First-principles data

We ran GGA-PBEsol on cristobalite-type germanium dioxide in P41212 (-0.8% uniaxial strain along [110]) and found that its lattice constant a is 4.968 Å, its lattice constant c is 7.199 Å, its density is 3.912 g/cm³, its mean distance to the nearest neighbour is 1.754 Å, its shortest distance from O to its first shell of neighbours is 1.754 Å and its longest distance from O to its first shell of neighbours is 1.758 Å. In the lab, unstrained GeO2 (amorphous) shows a density of 3600 kg/m³, or 3.6 g/cm³. In the lab, unstrained GeO2 (α-cristobalite type, P41212) shows a = 4.99, c = 7.06 Å. We ran r²SCAN+D3(BJ) on tetragonal O2 S3 Sb3 in I4/mmm (-4.5% biaxial strain in the (001) plane) and found that its mean in-plane stress, positive in tension is -11.62 GPa. When FeCo2B in Pnma (-1.2% biaxial strain in the (010) plane) is calculated with GGA-PBEsol, the density of states within about 0.4 eV of the Fermi level is 0.945 states/eV per atom, the spin polarisation near the Fermi level is -49.95 %, the largest spin moment on one atom is 2.220 μB, the energy relative to the unstrained cell is 2.330 meV/atom and the mean in-plane stress, positive in tension is -3.411 GPa. When orthorhombic Cr1 Ru1 Sb2 in Pmc21 is calculated with PBEsol+DMFT, the theoretical band gap is 0.0 eV.